Computed values

[HSE06 hybrid DFT] IGZO [P2/m, monoclinic], antisite Zn on the Ga sublattice adjacent to a H interstitial, compositionally ordered alloy: donor level (0/+1) above E_v = 0.12 eV, donor level (0/+1) below E_c = 2.86 eV
[DD-RSH-CAM] Sr₉Cu₂Zn₄O₁₄ [C2/m, monoclinic], Fe-on-Zn substitution, atomic position 4i: 0.39, 0, 0.8: donor level (0/+1) above E_v = 3.53 eV, donor level (0/+1) below E_c = 1.26 eV
[r2SCAN with HSE06 band edges] Sr₃Ga₄O₉ [P1̄, triclinic], Mg-on-Ga substitution, atomic position 2i: 0.39, 0.17, 0.8 (remark: further charges may be stable): acceptor level (−1/0) above E_v = 1.53 eV, acceptor level (−1/0) below E_c = 3.10 eV
[r2SCAN meta-GGA] wurtzite gallium(III) nitride [P6₃mc, hexagonal], Zn-on-Ga substitution adjacent to a N vacancy defect: transition level (0/+2) above E_v = 0.33 eV
[HSE06 hybrid DFT] BiScS3 [P21/m], Bi on Sc's site (remark: further charges may be stable): donor level (0/+1) above E_v = 0.00 eV, donor level (0/+1) below E_c = 1.81 eV
[r2SCAN+rVV10 with HSE06 band edges] ordered AgIn₀.₅Ga₀.₅Se₂ [I4̄, tetragonal], antisite In on the Ag sublattice, position 2a, x/a = 0, y/b = 0, z/c = 0 (remark: further charges may be stable): double donor level (+1/+2) above E_v = 1.14 eV, double donor level (+1/+2) below E_c = 0.05 eV, donor level (0/+1) above E_v = 1.17 eV, donor level (0/+1) below E_c = 0.01 eV
[HSE06 hybrid DFT] quartz (silicon dioxide) [P3₂21, trigonal], Al-on-Si substitution: donor level (0/+1) above E_v = 0.18 eV, donor level (0/+1) below E_c = 7.60 eV, acceptor level (−1/0) above E_v = 1.32 eV, acceptor level (−1/0) below E_c = 6.46 eV
[DD-RSH-CAM] lithium aluminum nitride [Ia3̄, cubic], N vacancy defect, position 8a, x/a = 0, y/b = 0, z/c = 0: acceptor level (−1/0) above E_v = 5.14 eV, acceptor level (−1/0) below E_c = 0.02 eV
[DD-RSH-CAM] Bi2Se2S [Pnma], F on S's site (remark: further charges may be stable): transition level (−1/+1) above E_v = 1.44 eV, transition level (−1/+1) below E_c = 0.03 eV
[r2SCAN with HSE06 band edges] Bi₂Si₃O₉ [P6₃/m, hexagonal], As-on-Si substitution: transition level (−1/+1) above E_v = 3.09 eV, transition level (−1/+1) below E_c = 2.00 eV
[DD-RSH-CAM] ordered Mg₀.₅Zn₀.₅Se [Pmn2₁, orthorhombic], Li-on-Zn substitution (remark: further charges may be stable): donor level (0/+1) above E_v = 0.47 eV, donor level (0/+1) below E_c = 3.30 eV, acceptor level (−1/0) above E_v = 0.61 eV, acceptor level (−1/0) below E_c = 3.16 eV
[HSE06 hybrid DFT] Ba₂Ga₆O₁₁ [Pnnm, orthorhombic], O self-interstitial (remark: further charges may be stable): transition level (−2/0) above E_v = 2.79 eV, transition level (−2/0) below E_c = 1.75 eV
[DD-RSH-CAM] Mg2BrCl3 [R-3m], Br vacancy (remark: further charges may be stable): donor level (0/+1) above E_v = 5.74 eV, donor level (0/+1) below E_c = 2.68 eV, acceptor level (−1/0) above E_v = 6.12 eV, acceptor level (−1/0) below E_c = 2.29 eV
[HSE06 hybrid DFT] Al2O3 [Pna21], Co on Al's site, site 4a at 0.18 0.66 0.01: donor level (0/+1) above E_v = 0.74 eV, donor level (0/+1) below E_c = 6.25 eV, acceptor level (−1/0) above E_v = 2.77 eV, acceptor level (−1/0) below E_c = 4.22 eV, double acceptor level (−2/−1) above E_v = 6.21 eV, double acceptor level (−2/−1) below E_c = 0.79 eV
[r2SCAN meta-GGA] rock-salt magnesia, F-on-O substitution adjacent to a Ga-on-Mg substitution: transition level (0/+2) above E_v = 3.89 eV
[r2SCAN with HSE06 band edges] rubidium tungstate [C2/m, monoclinic], H interstitial: transition level (−1/+1) above E_v = 4.19 eV, transition level (−1/+1) below E_c = 1.98 eV